DFT results

Crystal  Space group  Theory  Remark  Heat of formation [eV/atom]
rhombohedral TiPd  R-3m, no. 166  DFT (r2SCAN)  -  -0.36
hexagonal TaP  P-62m, no. 189  SevenNet-0 (machine-learned potential)  doubtful: it relaxed to a cell whose proportions differ from the given one's by over 8%  -0.30
YbScSb4  Amm2  PET-OMat-S (machine-learned potential)  -  -0.54
tetragonal Fe3Co2Ni  P4/mmm, no. 123  DFT (r2SCAN)  doubtful: it includes the strain energy of another functional's geometry  -0.14
orthorhombic W2ReO9  Cmmm, no. 65  DFT (PBEsol)  -  -2.00
tetragonal SnMgO2  P4mm, no. 99  optB88-vdW  -  -2.05
orthorhombic Ti2Pt2GeSi  Pmn2_1, no. 31  vdW-DF-C09  doubtful: it includes the strain energy of another functional's geometry  -0.92
rhombohedral ScZnInO4  R3m, no. 160  SevenNet-l3i5+D3(BJ) (machine-learned potential)  -  -2.23
Sr2AlTaO6  R-3  DFT (r2SCAN)  doubtful: it includes the strain energy of another functional's geometry  -3.35
orthorhombic TiPtAl2  Pmc2_1, no. 26  DFT (PBEsol)  -  -0.61
CoCu2Al3  P4/mmm  PET-OMat-S (machine-learned potential)  -  -0.34
beta-NiZn  Pm-3m, no. 221  DFT (r2SCAN)  doubtful: it includes the strain energy of another functional's geometry  -0.24
orthorhombic ZrV4N5  Immm, no. 71  DFT (r2SCAN)  -  -1.28
tetragonal Ba2CaTi3O9  P4/mmm, no. 123  DFT (PBE)  -  -3.09
SbTaBi2I2  P-6m2  SevenNet-0 (machine-learned potential)  doubtful: it includes the strain energy of another functional's geometry  0.18
triclinic Ge3Se2S4  P-1, no. 2  PBE+D3(BJ)  -  -0.28